DFT results

Within r²SCAN, Rh2Sn (space group Pnma, no. 62) is found to have a density of states N(E) averaged over approximately EF ± 0.4 eV of 0.672 states/eV per atom.